Simulation summary

| compound | case | method | remark | result |
|---|---|---|---|---|
| fluorinated monoclinic ZrO2(-111), with 18.0 F per nm² | reaction Zr* + 4 F* + 4 Si(CH3)3(OCH3)(g) → Zr vacancy + Zr(OCH3)4(g) + 4 SiF(CH3)3(g) at a top Zr atom (originally bonded to 6 F; already out on the surface, 6.4 Å from its lattice site), in a rebuilt form of the surface, 1.33 nm² cell | rev-vdW-DF2//r2SCAN+rVV10 | r2SCAN+rVV10 missed its lab check on which materials etch; the surface has many rebuilt forms, and lower ones may exist; the surface is metastable, as it has a lower form | overall reaction energy, normalised to the number of atoms removed 1.81 eV |
| amorphous HfO2 with 6.7 OH per nm² | C atom (bonded to 3 H and N; one of 6 alike) of intact adsorbed Al(NMe2)3, coverage 0.84 per nm² | r2SCAN ΔSCF on r2SCAN+rVV10 geometries | its lab check passed, but had no case like this; one small patch, and a learned potential made the glass; at best metastable, as a reacted form is lower | C 1s binding energy (referenced to the vacuum level of the adsorbate-free surface, calibrated to one measured line) 289.97 eV |
| indium zinc oxide (amorphous, 1 In per 5 Zn) | O atom (bonded to 3 In and 1 Zn; 3.54 Å from the defect) at interstitial H (charge +1; as a hydroxyl; nearest metals Zn at 2.4 Å, Zn at 2.5 Å, Zn at 2.5 Å, Zn at 2.6 Å and In at 2.7 Å) | DFT (r2SCAN) | not checked against measurements; a learned potential made the glass; without the cell's charged background, about 0.2 eV higher per unit of positive charge; with the core hole its sign may differ | initial-state contribution to the O 1s binding energy shift from the average over O atoms in the defect-free film -0.01 eV; O 1s binding energy shift in the initial-state approximation, relative to the same atom without the defect 0.10 eV |
| near-interfacial oxygen vacancy in the Si$_4$O$_5$N$_2$/Si(001) system | 0.3 Å into the amorphous Si4O5N2 from interface 1, total charge 0, reaction: Si-Si + H2S → Si-SH + H-Si | r2SCAN+rVV10 + transition-state theory with a kT/h prefactor | one path at one site in one model; not checked against measurements | log10 of the ZPE-corrected forward rate constant in s⁻¹ at 125 °C -13.0; log10 of the ZPE-corrected forward rate constant in s⁻¹ at 400 °C -2.2; log10(k$_{reverse}$ [s⁻¹]) at 125 °C, incl. ZPE -13.8; log10(k$_{reverse}$ [s⁻¹]) at 400 °C, incl. ZPE -2.6 |